When CaGa5 (space group Immm) is calculated with r2SCAN, the states at the Fermi level per eV per atom of its element (Ca 3d) is 0.23, the states at the Fermi level per eV per atom of its element (Ga 4s) is 0.065 and the states at the Fermi level per eV per atom of its element (Ga 4p) is 0.23.
When SrAuSn2 (space group Cmcm) is calculated with r2SCAN, the states at the Fermi level per eV per atom of its element (Sr 4d) is 0.28, the states at the Fermi level per eV per atom of its element (Au 5d) is 0.094, the states at the Fermi level per eV per atom of its element (Sn 5s) is 0.067 and the states at the Fermi level per eV per atom of its element (Sn 5p) is 0.33.
We ran r2SCAN on Pt2CoGa (space group I4/mmm) and found that its states at the Fermi level per eV per atom of its element (Pt 5d) is 0.15, its states at the Fermi level per eV per atom of its element (Co 3d) is 0.34, its states at the Fermi level per eV per atom of its element (Ga 4s) is 0.033 and its states at the Fermi level per eV per atom of its element (Ga 4p) is 0.17.
When Zn7Al5 (space group C2/m) is calculated with r2SCAN, the states at the Fermi level per eV per atom of its element (Zn 3d) is 0.011 and the states at the Fermi level per eV per atom of its element (Al 3p) is 0.27.
When YMnGe (space group Pnma) is calculated with r2SCAN, the states at the Fermi level per eV per atom of its element (Y 4d) is 0.60, the states at the Fermi level per eV per atom of its element (Mn 3d) is 0.60, the states at the Fermi level per eV per atom of its element (Ge 4s) is 0.011 and the states at the Fermi level per eV per atom of its element (Ge 4p) is 0.085.
When Ta3RuB7 (space group Cmcm) is calculated with r2SCAN, the states at the Fermi level per eV per atom of its element (Ta 5d) is 0.38, the states at the Fermi level per eV per atom of its element (Ru 4d) is 0.40 and the states at the Fermi level per eV per atom of its element (B 2p) is 0.086.
We ran r2SCAN on WRhIr4 (space group Cmmm) and found that its states at the Fermi level per eV per atom of its element (W 5d) is 0.33, its states at the Fermi level per eV per atom of its element (Rh 4d) is 0.47 and its states at the Fermi level per eV per atom of its element (Ir 5d) is 0.59.
When Co3Al2Si3 (space group P-1) is calculated with r2SCAN, the states at the Fermi level per eV per atom of its element (Co 3d) is 0.49, the states at the Fermi level per eV per atom of its element (Al 3p) is 0.10 and the states at the Fermi level per eV per atom of its element (Si 3p) is 0.12.
We ran r2SCAN on ScCo2Ga (space group Fm-3m) and found that its states at the Fermi level per eV per atom of its element (Sc 3d) is 0.31, its states at the Fermi level per eV per atom of its element (Co 3d) is 0.47, its states at the Fermi level per eV per atom of its element (Ga 4s) is 0.019 and its states at the Fermi level per eV per atom of its element (Ga 4p) is 0.26.
We ran r2SCAN on Rh5Cu (space group P4/mmm) and found that its states at the Fermi level per eV per atom of its element (Rh 4d) is 1.36 and its states at the Fermi level per eV per atom of its element (Cu 3d) is 0.39.
When PtAuZn (space group P2/m) is calculated with r2SCAN, the states at the Fermi level per eV per atom of its element (Pt 5d) is 0.17, the states at the Fermi level per eV per atom of its element (Au 5d) is 0.076 and the states at the Fermi level per eV per atom of its element (Zn 3d) is 0.007.
We ran r2SCAN on YPd6Ge4 (space group P-6m2) and found that its states at the Fermi level per eV per atom of its element (Y 4d) is 0.75, its states at the Fermi level per eV per atom of its element (Pd 4d) is 0.24, its states at the Fermi level per eV per atom of its element (Ge 4s) is 0.042 and its states at the Fermi level per eV per atom of its element (Ge 4p) is 0.39.
We ran r2SCAN on Rh2Ir (space group Immm) and found that its states at the Fermi level per eV per atom of its element (Rh 4d) is 0.96 and its states at the Fermi level per eV per atom of its element (Ir 5d) is 1.08.
We ran r2SCAN on Sc7C5 (space group C2/m) and found that its states at the Fermi level per eV per atom of its element (Sc 3d) is 0.57 and its states at the Fermi level per eV per atom of its element (C 2p) is 0.062.
We ran r2SCAN on BiFeSe (space group P2_1/c) and found that its states at the Fermi level per eV per atom of its element (Bi 6s) is 0.016, its states at the Fermi level per eV per atom of its element (Bi 6p) is 0.32, its states at the Fermi level per eV per atom of its element (Fe 3d) is 0.76 and its states at the Fermi level per eV per atom of its element (Se 4p) is 0.10.
We ran r2SCAN on Mg3Rh2Ag (space group Cmmm) and found that its states at the Fermi level per eV per atom of its element (Rh 4d) is 0.19 and its states at the Fermi level per eV per atom of its element (Ag 4d) is 0.012.